Nb2CuZn3 (P63/mmc), neutral Nb vacancy, 36-atom cell, from the pure elements | r2SCAN | defect formation energy: 2.30 eV